DFT results

Crystal  Space group  Method  ΔEf [eV atom⁻¹]
Ru-Co-Pt-Ni compound Ru2CoPtNi2  P4mm, no. 99  PBEsol  0.07
Zr-Pd compound Zr3Pd  Pm-3n, no. 223  HSE06  -0.32